| Formula | Space group | Case | Functional | Remark | Result |
|---|---|---|---|---|---|
| Bi2O2Se | I4/mmm | - | DSH | - | theoretical widest gap near the Fermi level 1.126 eV; theoretical gap between filled and empty levels 1.126 eV |
| GeSi2Sn | Ama2 | - | MS-B86bl | - | theoretical gap between filled and empty levels 0.000 eV |
| fergusonite YNbO4 | C2/c | Sr substituting for Nb, 1 in 4 | DD-RSH-CAM | - | theoretical gap between filled and empty levels 1.192 eV; net spin moment of the cell 3 μB; largest spin moment on one atom 0.725 μB |
| Co3FeMnNi2Pt | P2/m | - | AM05 | - | density of states within about 0.4 eV of the Fermi level 1.187 states/eV per atom; spin polarisation near the Fermi level -30.91 %; largest spin moment on one atom 3.202 μB |
| BaPd2Ge | P63/mmc | - | DFT (PBEsol) | - | density of states within about 0.2 eV of the Fermi level 0.624 states/eV per atom; shear modulus (Hill average) 23.99 GPa; Young's modulus (Hill average) 64.44 GPa; elastic constant C11 135.9 GPa; elastic constant C12 66.22 GPa; elastic constant C13 34.61 GPa |
| Sc3InN4 | Pmmn | - | r2SCAN meta-GGA | - | formation energy -1.61 eV per atom |
| LaRh2GaGe | I4mm | Zn substituting for Ga, 1 in 5 | DFT (PBEsol) | - | substitution energy 0.82 eV |
| In8Zn | - | (100)-oriented film, about 10 Å thick ({110} on the underlying cubic axes), with Al for the outermost In | r2SCAN meta-GGA | - | work function 3.95 eV |
| MoP | P3m1 | Re-on-Mo substitution, 1 in 18 | SCAN | doubtful: it includes the strain energy of another functional's geometry | substitution energy 0.89 eV |
| BCLi(11-20) surface | P6_3/mmc | 6.9 Å film | DFT (PBEsol) | - | ionization energy 4.55 eV |
| Ni3In | P63/mmc | Au substituting for Ni, 1 in 18 | DFT-LDA | doubtful | spin polarisation near the Fermi level -9.76 %; net spin moment of the cell 1.559 μB |
| Co3RuSi8 | Fmmm | - | DFT-LDA | - | density of states within about 0.4 eV of the Fermi level 0.443 states/eV per atom |
| IrMnTiZn(1 1 0) surface | F-43m | 8.5 Å film | mBEEF | doubtful | theoretical band gap 0.00 eV |
| HfZr3Nb | - | (010) film, about 14 Å thick (on the ordered crystal's own axes), with Ta for the outermost Zr | DFT (PBEsol) | - | density of states within about 0.2 eV of the Fermi level 1.299 states/eV per atom |
| ScTi2Fe3 | P4/mmm | W substituting for Ti, 1 in 8 | BLYP | - | density of states within about 0.4 eV of the Fermi level 0.458 states/eV per atom |
| Co3Si | P6_3/mmc | vanadium-on-Co substitution, 1 in 18 | mBEEF | - | density of states within about 0.4 eV of the Fermi level 0.847 states/eV per atom |
| PtPd2Al | I4/mcm | (101) surface, 11.1 Å film | BLYP | - | density of states within about 0.2 eV of the Fermi level 0.585 states/eV per atom |
| AgAs2PdSr(1 0 0) surface | P4/nmm | 6.6 Å film | DFT (PBEsol) | - | density of states within about 0.2 eV of the Fermi level 0.700 states/eV per atom |
| Cd6Se5Te | Pm | P-on-Se substitution (site 3 of 5), 1 in 10 | TASK | doubtful: the cells may be in different spin or electronic states, so their differences needn't come from the stated change | theoretical widest gap near the Fermi level 1.436 eV |
| LaNi2Si2 | P4/nmm | - | r2SCAN meta-GGA | - | lattice constant a 4.071 Å; lattice constant c 9.704 Å; density 6.452 g/cm³; mean distance to the nearest neighbour 2.508 Å; shortest distance between two atoms 2.351 Å |
| MgMnO6Sc2(11-20) surface | R-3 | 10.5 Å film | HSE06 hybrid DFT | - | ionization energy 6.92 eV |
| BaPdS2 | Cmcm | (110) surface, 11.3 Å film | HSE06 hybrid DFT | - | electron affinity 2.51 eV |
| Hf2S8SnTi | C2/m | - | r2SCAN+D3(BJ) | - | mean spacing of the layers 5.878 Å |
| LiTaO3 | Cmcm | (010) surface, 7.5 Å film | DFT (PBEsol) | - | work function 5.38 eV |